Q: What does LDA give for Mg6S5Se (P3m1)?
A: The heat of formation is -1.4 eV per atom.

Task: estimate the PBE result for AuFeSe2 (R3m).
Answer: heat of formation 0.0 eV per atom

Q: What does PBE give for CN2Nb4Ta2 (C2) (-0.5% uniaxial strain along [001])?
A: The DOS near EF (about ±0.2 eV) is 0.333 states/eV per atom, the E(ε) − E(0) is 0.421 meV per atom and the uniaxial stress σ (positive in tension) is -1.787 GPa.

Q: What does LDA give for zinc silicon nitride (ZnSiN2) (P-6m2) (remark: without LO-TO splitting)?
A: The ω_max(Γ) is 740 cm^-1.

Q: What does PET-OMat-S (machine-learned potential) give for Si3W2Zr3 (P63/mcm)?
A: The lowest optical phonon frequency at Γ (imaginary shown as negative) is 77.69 cm^-1.

Q: What does MACE-MPA-0 (machine-learned potential) give for CoNi4Si10 (R-3m)?
A: The lowest optical phonon frequency at Γ (imaginary shown as negative) is 58.29 cm^-1.

Q: What does PBE give for Bi2O4RbTl (C2) (-1% uniaxial strain along [100]) (remark: doubtful)?
A: The unit-cell parameter b is 10.20 Å, the c lattice constant is 5.894 Å and the distance from O to its farthest first-shell neighbor is 2.312 Å.

Q: What does PBE give for InSbTe3 (Cm)?
A: The calculated minimum vertical band gap is 0.674 eV.

Q: What does GLLB-SC give for AlGaHfMoO8 (Cm) (-1.2% biaxial strain in the (010) plane)?
A: The calculated minimum vertical band gap is 3.523 eV.

Q: What does LDA give for Ge3Si5 (P3m1) (-2% biaxial strain in the (0001) plane)?
A: The calculated minimum vertical band gap is 0.887 eV.

Task: estimate the LDA result for hafnium silicate (HfSiO4) (Cmmm).
Answer: calculated minimum vertical band gap 1.720 eV

Q: What does HSE03 give for Pb6SnSe7 (R-3)?
A: The calculated Eg is 0.3 eV.